DFT results

We ran DFT-HSE06 on triclinic Be$_3$H$_4$ClF (P1) and found that its calculated least direct gap is 6.99 eV, its density is 1.43 g/cm³ and its energy above competing phases is 54 meV/atom. When K2CaMgP2 (Ibam) is calculated with DFT-HSE06, the calculated least direct gap is 2.59 eV.